Q: What does RPBE//r²SCAN+rVV10 give for the reaction Ga* + 3 F* + 2 Si(CH3)3(OCH3)(g) → GaF(OCH3)2(g) + 2 SiF(CH3)3(g) at the added Ga atom (originally bonded to 6 F) on GaF3 (01-12) with one GaF3 unit added (2.01 nm² surface cell) (remark: r2SCAN+rVV10 missed its lab check on which materials etch)?
A: The overall ΔE per removed atom is 0.29 eV.